{"formula": "monoclinic ZrO2", "sg": "P21/c", "case": "Fe on Zr's site, net spin 5 μB at charge -1 and 4 μB at charge -2", "xc": "DD-r²SCAN", "remark": "from an extrapolated curve; such barriers missed their lab check, and real ones can be far lower", "classical capture barrier from the configuration-coordinate curves (electron capture at charge -1) [eV]": 0.31}
{"formula": "wurtzite aluminum nitride", "sg": "P6₃mc", "case": "Mn_{Al}, net spin 3 μB at charge +1 and 4 μB at charge 0", "xc": "hybrid DFT (HSE06)", "remark": "from an extrapolated curve; such barriers missed their lab check, and real ones can be far lower", "classical capture barrier from the configuration-coordinate curves (hole capture at charge 0) [eV]": 0.14}
{"formula": "bixbyite yttrium oxide", "case": "Ni_{Y}, on the Y site with 6 O neighbours at a mean 2.28 Å, net spin 1 μB at charge 0 and 2 μB at charge -1", "xc": "HISS", "remark": "the host also self-traps holes; from an extrapolated curve; such barriers missed their lab check, and real ones can be far lower", "classical capture barrier from the configuration-coordinate curves (hole capture at charge -1) [eV]": 0.06}
{"formula": "InGaZnO4", "sg": "P2/m", "case": "Al on Ga's site next to interstitial O, with its cations ordered, net spin 1 μB at charge +1 and 0 μB at charge 0", "xc": "HISS", "remark": "such barriers missed their lab check, and real ones can be far lower", "classical capture barrier from the configuration-coordinate curves (electron capture at charge +1) [eV]": 0.20, "Marcus capture barrier (electron capture at charge +1) [eV]": 0.27, "classical capture barrier from the configuration-coordinate curves (hole capture at charge 0) [eV]": 0.01, "Marcus capture barrier (hole capture at charge 0) [eV]": 0.02}
{"formula": "α-quartz silica", "case": "(Hf_{Si} + Naᵢ) complex, net spin 0 μB at charge +1 and 1 μB at charge 0", "xc": "DD-r²SCAN", "remark": "one charge is never the lowest (negative U); from an extrapolated curve; such barriers missed their lab check, and real ones can be far lower", "classical capture barrier from the configuration-coordinate curves (electron capture at charge +1) [eV]": 0.01, "Marcus capture barrier (electron capture at charge +1) [eV]": 0.01}
{"formula": "alpha-gallium nitride", "case": "(Fᵢ + Hᵢ) complex, net spin 0 μB at charge +2 and 1 μB at charge +1", "xc": "DD-r²SCAN", "remark": "the same atoms are lower as another defect; it has rearranged away from the named sites; one vibration describes it poorly; from an extrapolated curve; such barriers missed their lab check, and real ones can be far lower", "classical capture barrier from the configuration-coordinate curves (electron capture at charge +2) [eV]": 0.52, "Marcus capture barrier (electron capture at charge +2) [eV]": 0.12, "Marcus capture barrier (hole capture at charge +1) [eV]": 0.30}
{"formula": "ordered Hf₀.₅Zr₀.₅O₂", "sg": "Pc", "case": "(Si_{Hf} + V_{O}) complex, on the O site with 2 Hf + 1 Zr neighbours at a mean 2.11 Å, net spin 0 μB at charge +2 and 1 μB at charge +1", "xc": "HISS", "remark": "one charge is never the lowest (negative U); from an extrapolated curve; such barriers missed their lab check, and real ones can be far lower", "classical capture barrier from the configuration-coordinate curves (electron capture at charge +2) [eV]": 0.03}
{"formula": "monoclinic hafnium oxide", "sg": "P2₁/c", "case": "(N_{O} + Ta_{Hf}) complex, on the O site with 4 Hf neighbours at a mean 2.20 Å, net spin 0 μB at charge 0 and 1 μB at charge -1", "xc": "HISS", "remark": "from an extrapolated curve; such barriers missed their lab check, and real ones can be far lower", "classical capture barrier from the configuration-coordinate curves (electron capture at charge 0) [eV]": 0.00}
{"formula": "diamond cubic silicon", "case": "(Zn_{Si} + Coᵢ) complex, net spin 1 μB at charge 0 and 2 μB at charge -1", "xc": "hybrid DFT (HSE06)", "remark": "the spin is unsure; the carrier changes its orbital on the way; from an extrapolated curve; such barriers missed their lab check, and real ones can be far lower", "classical capture barrier from the configuration-coordinate curves (electron capture at charge 0) [eV]": 0.83}
{"formula": "3C-SiC", "sg": "F-43m", "case": "Ag on Si's site, net spin 3 μB at charge 0 and 2 μB at charge -1", "xc": "HISS", "remark": "the spin is unsure; from an extrapolated curve; such barriers missed their lab check, and real ones can be far lower", "classical capture barrier from the configuration-coordinate curves (electron capture at charge 0) [eV]": 0.26}
{"formula": "zinc-blende ZnSe", "sg": "F-43m", "case": "As on Se's site, net spin 0 μB at charge +1 and 1 μB at charge 0", "xc": "hybrid DFT (HSE06)", "remark": "one vibration describes it poorly; such barriers missed their lab check, and real ones can be far lower", "classical capture barrier from the configuration-coordinate curves (electron capture at charge +1) [eV]": 0.00}
{"formula": "hexagonal lanthanum oxide", "sg": "P3̄m1", "case": "Ni_{La}, net spin 4 μB at charge +1 and 3 μB at charge 0", "xc": "HISS", "remark": "the same atoms are lower as another defect; the host also self-traps holes; from an extrapolated curve; such barriers missed their lab check, and real ones can be far lower", "classical capture barrier from the configuration-coordinate curves (hole capture at charge 0) [eV]": 0.00}
{"formula": "β-Si3N4", "sg": "P63/m", "case": "Tc on Si's site, net spin 1 μB at charge +2 and 2 μB at charge +1", "xc": "DFT (r2SCAN)", "remark": "one charge would lose its carrier to a band; such barriers missed their lab check, and real ones can be far lower", "classical capture barrier from the configuration-coordinate curves (hole capture at charge +1) [eV]": 0.23}
{"formula": "monoclinic gallium oxide", "case": "(N_{O} + V_{Ga}) complex, on the Ga site with 4 O neighbours at a mean 1.84 Å and the O site with 3 Ga neighbours at a mean 1.87 Å, net spin 1 μB at charge -1 and 0 μB at charge -2, in a metastable form at charge -2", "xc": "HISS", "remark": "one charge is never the lowest (negative U); such barriers missed their lab check, and real ones can be far lower", "classical capture barrier from the configuration-coordinate curves (electron capture at charge -1) [eV]": 0.18, "Marcus capture barrier (electron capture at charge -1) [eV]": 0.16}
{"formula": "tetragonal SrTiO3", "sg": "I4/mcm", "case": "Co on Ti's site, net spin 2 μB at charge +1 and 1 μB at charge 0", "xc": "DD-r²SCAN", "remark": "the same atoms are lower as another defect; the spin is unsure; depends on the cell's size; may include a distortion of the host itself; such barriers missed their lab check, and real ones can be far lower", "classical capture barrier from the configuration-coordinate curves (electron capture at charge +1) [eV]": 1.68, "Marcus capture barrier (electron capture at charge +1) [eV]": 1.55, "classical capture barrier from the configuration-coordinate curves (hole capture at charge 0) [eV]": 0.02, "Marcus capture barrier (hole capture at charge 0) [eV]": 0.02}
{"formula": "bixbyite indium oxide", "case": "(Zn_{In} + V_{In}) complex, on the In site with 6 O neighbours at a mean 2.18 Å and the In site with 6 O neighbours at a mean 2.19 Å, net spin 3 μB at charge +1 and 2 μB at charge 0", "xc": "hybrid DFT (HSE06)", "remark": "the same atoms are lower as another defect; the spin is unsure; the carrier changes its orbital on the way; such barriers missed their lab check, and real ones can be far lower", "classical capture barrier from the configuration-coordinate curves (electron capture at charge +1) [eV]": 0.13, "Marcus capture barrier (electron capture at charge +1) [eV]": 0.23}
{"formula": "theta-alumina", "case": "N_{O}, on the O site with 4 Al neighbours at a mean 1.93 Å, net spin 1 μB at charge 0 and 0 μB at charge -1, in a metastable form at charge 0", "xc": "hybrid DFT (HSE06)", "remark": "the carrier changes its orbital on the way; from an extrapolated curve; such barriers missed their lab check, and real ones can be far lower", "classical capture barrier from the configuration-coordinate curves (hole capture at charge -1) [eV]": 0.03}
{"formula": "sinoite (disilicon dinitride oxide)", "case": "Cr_{Si}, net spin 2 μB at charge 0 and 3 μB at charge -1", "xc": "DD-r²SCAN", "remark": "from an extrapolated curve; such barriers missed their lab check, and real ones can be far lower", "classical capture barrier from the configuration-coordinate curves (electron capture at charge 0) [eV]": 2.03, "classical capture barrier from the configuration-coordinate curves (hole capture at charge -1) [eV]": 1.51}
{"formula": "zinc-blende gallium arsenide", "case": "(B_{Ga} + V_{As}) complex, net spin 1 μB at charge 0 and 0 μB at charge -1, in a metastable form at charge 0", "xc": "HISS", "remark": "the same atoms are lower as another defect; a lower electronic state was found; the pair isn't bound at some charges; one vibration describes it poorly; the carrier moves to other atoms on the way, and a lower barrier may exist; such barriers missed their lab check, and real ones can be far lower", "classical capture barrier from the configuration-coordinate curves (hole capture at charge -1) [eV]": 1.44, "Marcus capture barrier (hole capture at charge -1) [eV]": 0.16}
{"formula": "argutite (germanium dioxide)", "case": "Cu_{Ge}, net spin 3 μB at charge 0 and 2 μB at charge -1", "xc": "hybrid DFT (HSE06)", "remark": "such barriers missed their lab check, and real ones can be far lower", "classical capture barrier from the configuration-coordinate curves (electron capture at charge 0) [eV]": 1.35}